Calculated properties

Ba2TiSnO6 (P4/mmm) by SevenNet-l3i5+D3(BJ) (machine-learned potential) -> formation energy from the elements -2.75 eV atom⁻¹
LaScAl2O6 (I-42m) by r²SCAN -> formation energy from the elements -3.54 eV atom⁻¹
xenotime YPO4 (I41/amd) by MACE-MPA-0 (machine-learned potential) -> formation energy from the elements -3.20 eV atom⁻¹
Co2WMoO8 (P2) by PBE -> formation energy from the elements -1.63 eV atom⁻¹
Y2Sc3N5 (I4/mmm) by MACE-MPA-0 (machine-learned potential) -> formation energy from the elements -1.81 eV atom⁻¹
W3TiSe5Te3 (P3m1) by rev-vdW-DF2 -> formation energy from the elements -0.46 eV atom⁻¹
Ge2SbInSe5 (P3m1) by PET-OMAD-S (machine-learned potential) (remark: doubtful: it includes the strain energy of another functional's geometry) -> formation energy from the elements -0.29 eV atom⁻¹
Ge2Si (Pm) by PET-MAD-S 1.6 (machine-learned potential) -> formation energy from the elements 0.00 eV atom⁻¹
AuAlTe2 (I4/mcm) by LDA (remark: doubtful: it includes the strain energy of another functional's geometry) -> formation energy from the elements 0.14 eV atom⁻¹
WMoO5 (I4mm) by LDA (remark: doubtful: it includes the strain energy of another functional's geometry) -> formation energy from the elements -2.15 eV atom⁻¹
Y6AlGaN8 (C2/m) by SCAN (remark: doubtful: it includes the strain energy of another functional's geometry) -> formation energy from the elements -1.61 eV atom⁻¹
Pb6C5Ge (R3) by LDA (remark: doubtful: it includes the strain energy of another functional's geometry) -> formation energy from the elements 1.41 eV atom⁻¹
In2CO3 (P63/mcm) by MACE-MPA-0 (machine-learned potential) -> formation energy from the elements -1.10 eV atom⁻¹
ScZnTl (P63/mmc) by PBE -> formation energy from the elements -0.16 eV atom⁻¹
ordered PbS0.5Se0.5 (P4mm) by SevenNet-0 (machine-learned potential) (remark: doubtful: it includes the strain energy of another functional's geometry) -> formation energy from the elements -0.55 eV atom⁻¹
HfZr2TiSe8 (P-4m2) by PBE -> formation energy from the elements -0.98 eV atom⁻¹